Q: What does HSE06 on r2SCAN geometries give for a Ga atom (bonded to 4 O at 1.81 to 1.97 Å) (the lower in coupling of 2 such) in a-InGaZnO4 obtained at a quenching rate of 3 K ps⁻¹ (defect-free, quenched sample 2) (remark: such values missed their lab check; a learned potential made the glass)?
A: The quadrupole coupling C_Q of ⁷¹Ga is -27.9 MHz.

Task: estimate the PBE0-D3(BJ)//ωB97X-D3(BJ) result for the Cu + SiH3I product channel of the gas-phase CuI + SiH3 reaction (remark: the same calculation in ωB97M-V missed its lab check on activation energies; the saddle lies below the separated products).
Answer: activation enthalpy at 298 K (from separated reactants, doublet path) -57.2 kJ/mol

Q: What does LC-ωPBE-D3(BJ)/SMD//B3LYP-D4 give for the aqueous-phase reaction between NH3 and Si(OH)3(N(SiH3)2) producing Si(OH)3(NH2) and SiH3(NHSiH3) (undissociated molecules at 1 mol/L in pure water, no explicit solvent) (remark: checked against only a few measurements)?
A: The Gibbs energy of reaction at 25 °C is 6.9 kJ/mol.

Q: What does PBE0-D3(BJ)//ωB97X-D3(BJ) give for the gas-phase dissociative ionization e⁻ + Nb(NtBu)F → NbF + NtBu⁺ (rearranged) + 2 e⁻ (remark: not checked against measurements)?
A: The thermochemical threshold energy at 0 K is 11.12 eV.

Task: estimate the r2SCAN+rVV10 result for initially clean Ni(100) after adsorption of 8.3 S atoms per nm² (0.96 nm² cell) (remark: this method missed its lab check on level shifts).
Answer: work function 5.32 eV and change in work function from the unmodified surface 0.27 eV

Task: estimate the r²SCAN result for B2 ScAl (remark: not checked against measurements).
Answer: product ρλ of resistivity and mean free path (constant mean free path) 19.7 ×10⁻¹⁶ Ω m²

Task: estimate the scalar-relativistic r2SCAN result for an isolated pair of neutral Ni and Tc atoms (lowest electronic state found, spin-unrestricted).
Answer: net number of unpaired spins (0.7 Å apart) 3, net number of unpaired spins (0.8 Å apart) 3, net number of unpaired spins (0.9 Å apart) 3, net number of unpaired spins (1 Å apart) 3, net number of unpaired spins (1.1 Å apart) 1 and net number of unpaired spins (1.2 Å apart) 1

Task: estimate the scalar-relativistic Hartree-Fock result for an isolated system of one neutral magnesium atom and one neutral xenon atom (lowest electronic state found, head-on collision, by centre-of-mass energy) (remark: not checked against measurements).
Answer: distance of closest approach (at 1 eV) 2.805 Å, distance of closest approach (at 3 eV) 2.269 Å, distance of closest approach (at 10 eV) 1.811 Å, distance of closest approach (at 30 eV) 1.442 Å, distance of closest approach (at 100 eV) 1.059 Å and distance of closest approach (at 300 eV) 0.792 Å

Task: estimate the r2SCAN+rVV10 result for La,Ce-codoped t-ZrO2 (P42/nmc) with 12.5% La and 6.25% Ce on the cation sublattice and 3.12% of O sites vacant for charge compensation (stress-free, one quasi-random Zr26La4Ce2O62 cell) (remark: this method missed its lab check; the polar phase is strongly distorted; the tetragonal cell is distorted, and is tetragonal only on average).
Answer: energy relative to the polar Pca21 phase -21.7 meV per formula unit

Task: estimate the RPBE ΔSCF on r2SCAN+rVV10 geometries result for an N atom (in C6H18N3Si; bonded to 2 C and Si, and to Si of the surface; one of 2 alike) of reacted SiH(NMe2)3 (split into C6H18N3Si (on Co and Si) and H (on Co)) on bare CoSi2(111), ending in a Si-Co-Si trilayer (coverage 0.91 per nm²) (remark: its lab check passed, but had no case like this; other products may be lower).
Answer: core-level N 1s binding energy (from the Fermi level, calibrated to one measured line) 399.61 eV

Q: What does r2SCAN+rVV10 give for an inhibitor layer of trimethoxy(phenyl)silane (bound by SiPh(OMe)3 → SiC8H11O2* + CH3O*) on clean TiN (100) facet (1.78 nm² cell) (remark: this method missed its lab check on layers' densities and losses; the full layer's count is a toss-up)?
A: The saturation coverage (until sites run out or further molecules gain over 0.5 eV less than the first) is 1.7 molecules per nm².

Task: estimate the HSE result for C on N's site next to a vacancy of N in wurtzite AlN (P63mc) (in its lowest form at each charge) (remark: not checked against measurements).
Answer: lowest principal value of the elastic dipole (positive if it expands the crystal) (charge +1, Fermi level at the valence band top) 6.7 eV, middle principal value of the elastic dipole (positive if it expands the crystal) (charge +1, Fermi level at the valence band top) 6.8 eV and highest principal value of the elastic dipole (positive if it expands the crystal) (charge +1, Fermi level at the valence band top) 10.8 eV

Task: estimate the B2GP-PLYP-D3(BJ)//ωB97X-D3(BJ) result for the gas-phase dissociative electron attachment e⁻ + i-C4H10 → iBu + H⁻ (parent molecule: isobutane) (remark: not checked against measurements).
Answer: thermochemical threshold energy at 0 K 3.72 eV

Task: estimate the DD-RSH-CAM result for interstitial Zn in rhombohedral YOF (R-3m) (remark: a further charge may be stable; a lower state may be missing; this method missed its lab check).
Answer: highest stable charge 2 e and lowest stable charge 0.00 e

Q: What does rev-vdW-DF2 give for surface decomposition of Ti(CH3)Cl2* to Ti(CH3)Cl* + Cl* on the Al termination of Al3Ti(110) (remark: this method missed its lab check; no saddle was found on the path)?
A: The energy of the proposed path's top above the adsorbed reactant is 0.39 eV.

Q: What does transition-state theory on optB88-vdW//r2SCAN+rVV10 give for the reaction Mo(CO)6 → Mo(CO)5* + CO at a full inhibitor layer of butylamine (bound by BuNH2 → C4H11N*; 1.7 per nm²), less one molecule per cell, on NH2/NH-terminated amorphous Si3N4 (4.3 NH2/nm², 4.3 NH/nm²) (1.16 nm² cell, gas at 10 Pa) (remark: not checked against measurements; its edge-sharing tetrahedra may be unusually reactive; one patch of a glass that a learned potential made; the slab has a lower form; with estimated vibrations)?
A: The log10 of the net rate per site in s⁻¹, ignoring competing reactions (150 °C) is -5.6, the log10 of the net rate per site in s⁻¹, ignoring competing reactions (250 °C) is -4.6 and the log10 of the net rate per site in s⁻¹, ignoring competing reactions (350 °C) is -3.9.